Computed values

The band of the free N-H stretch of weakly hydrogen-bonded NH2 bonded to Hf and Si (one mode per cell) at the reacting site after the step N-H* + HfCl4 → N-HfCl3* + HCl on α-cristobalite SiO2(101) with 4.9 NH2 per nm² (1.6 nm² cell) was studied in r²SCAN+rVV10 (remark: not checked against measurements; one of several forms of this termination; the product may have lower forms), where its infrared intensity (per cell, field normal to the surface) equals 10 km/mol.